{"compound": "W2Mo2S7Se", "system": "isolated sheet, +0.5% biaxial strain in its plane", "method": "GFN1-xTB (tight binding)", "electron band mass [m_e]": 0.49}
{"compound": "RuNiCu", "space_group": "I4mm", "system": "+1% uniaxial strain along [100]", "method": "GGA-PBE", "lattice parameter c [angstrom]": 10.99, "crystallographic density Dx [g cm⁻³]": 9.987, "mean NN distance [angstrom]": 2.545, "shortest Cu nearest-neighbour distance [angstrom]": 2.564, "maximum first-shell Cu–neighbour separation r_max [angstrom]": 2.689, "mean lateral strain ε_lat [%]": -0.369}
{"compound": "Hf3Ta2Se8Te2", "space_group": "P3m1", "method": "LDA", "density of states within about 0.4 eV of the Fermi energy [states/eV per atom]": 0.397}
{"compound": "ScNbPS2", "space_group": "R3m", "method": "PBE+D3(BJ)", "density of states within about 0.2 eV of the Fermi energy [states/eV per atom]": 0.451}
{"compound": "La2Mn2GeO9", "space_group": "C2/m", "method": "PBE+U", "cell volume per atom [Å³/atom]": 12.6}
{"compound": "AlWMo", "space_group": "I4mm", "method": "SCAN", "calculated bandgap [eV]": 0.00}
{"compound": "TaTiC2", "space_group": "P4/mmm", "method": "PET-OMAD-S (machine-learned potential)", "arithmetic mean of the Voigt and Reuss shear moduli [GPa]": 171.1, "polycrystalline Young's modulus (Hill) [GPa]": 423.9, "elastic stiffness c11 [GPa]": 489.2, "elastic stiffness c12 [GPa]": 217.1, "elastic stiffness c13 [GPa]": 100.0, "elastic stiffness c33 [GPa]": 623.7}
{"compound": "GeSi4", "space_group": "C2/m", "method": "GGA-PBEsol", "speed of sound (shear waves, polycrystal) [km s⁻¹]": 4.462, "Debye temperature (elastic) [K]": 537.2}